Calculated properties

When HfIr3 in Pm-3m (+0.75% shear strain between [001] and [110]) is calculated with MS-B86bl, the calculated electronic band gap is 0.00 eV.

When InGa4AsSb4 in R3m, no. 160 is calculated with HSE06 (remark: doubtful: it includes the strain energy of another functional's geometry), the E_f is -0.24 eV per atom.

When Mn3Zn2Al in Cmmm is calculated with LDA (remark: doubtful: it includes the strain energy of another functional's geometry), the E_f is 0.15 eV per atom.

When Mg2SeTe in R-3m, no. 166 is calculated with r2SCAN+D3(BJ), the E_f is -1.22 eV per atom.

When CGe2Pb5 in I-42m, no. 121 is calculated with TPSS (remark: doubtful: it includes the strain energy of another functional's geometry), the E_f is 0.65 eV per atom.

When Mg2ScZn6 in P6/mmm, no. 191 (at the lattice parameters of Mg2TiZn6) is calculated with HSE06, the mean density of states in a window of roughly ±0.2 eV centred on E_F is 0.387 states/eV per atom.

We ran r2SCAN on Ti3Cu in P4/mmm, no. 123 and found that its bulk modulus B_0 is 126 GPa.

We ran HSE06 on RuCuAl4 in P4/mcc, no. 124 (remark: doubtful) and found that its V/N is 16.6 Å³ per atom.

When InGa2N3 in Imm2, no. 44 ((100) biaxial strain, ε = +1%) is calculated with PET-MAD-S 1.6 (machine-learned potential), the energy difference ΔE with respect to the unstrained lattice is 2.836 meV atom⁻¹ and the average in-plane stress (tensile positive) is 3.549 GPa.

When Cs2BaZn2Se3S in Cm is calculated with PET-OMat-S (machine-learned potential), the E_f is -1.20 eV per atom.

When BaCaPCl in R3m, no. 160 is calculated with ωB97X, the calculated electronic band gap is 6.56 eV.

When BaWF6 in R-3m, no. 166 is calculated with PET-MAD-S 1.6 (machine-learned potential), the elastic stiffness c11 is 100.8 GPa, the elastic stiffness c12 is 52.21 GPa, the elastic stiffness c13 is 38.02 GPa, the elastic stiffness c33 is 97.53 GPa and the elastic stiffness c44 is 1.11 GPa.

When LaCl2I in R-3m, no. 166 is calculated with rVV10, the V/N is 31.0 Å³ per atom.

When CdPbSeTe in P3m1, no. 156 (under 1.5 GPa pressure) is calculated with PET-OMat-S+D3(BJ) (machine-learned potential), the lowest q = 0 optical phonon frequency ν_opt (minus sign if imaginary) is 17.50 cm^-1.

When MgCd2Zn3S6 in P3m1 is calculated with PBEsol, the lowest q = 0 optical phonon frequency ν_opt (minus sign if imaginary) is 29.34 cm^-1, the average electronic part of the relative permittivity is 5.863 and the long-wavelength index of refraction (isotropic average) is 2.421.

When ZrCuIn in F-43m, no. 216 is calculated with RPA@r2SCAN, the E_f is -0.27 eV per atom.

We ran PBEsol on TiNbC2 in R-3m and found that its V/N is 10.5 Å³ per atom.

When HfSc3Pd2Au6 in I4mm, no. 107 is calculated with vdW-DF-cx (remark: doubtful: it includes the strain energy of another functional's geometry), the E_f is -0.82 eV per atom.

When VPtNi in P-6m2, no. 187 is calculated with optB86b-vdW, the V/N is 13.0 Å³ per atom.

When Hg5SSe4 in I-4m2, no. 119 is calculated with PET-MAD-S 1.6 (machine-learned potential), the lowest q = 0 optical phonon frequency ν_opt (minus sign if imaginary) is 18.04 cm^-1.

When LaPd2Si in R-3m, no. 166 is calculated with HSE06, the θ_D from elastic constants is 214.5 K.

We ran vdW-DF2 on Rb2Mg2H4ClF in I4/mmm, no. 139 and found that its E_f is -1.17 eV per atom.

When TiZn5Sb in P4/mmm, no. 123 is calculated with PET-OMat-S (machine-learned potential), the V/N is 17.9 Å³ per atom.

When MgYAg2 in Fm-3m is calculated with OFR2, the mean density of states in a window of roughly ±0.2 eV centred on E_F is 0.722 states/eV per atom and the average band velocity magnitude at E_F is 5.107 10⁵ m/s.